compound; symmetry; method; calculated Eg^dir [eV]
tetragonal BaCaHfZrO6; I-4, No. 82; HSE06; 5.450
hexagonal Li3P (lithium phosphide); P6/mmm, No. 191; HSE06@PBE; 2.198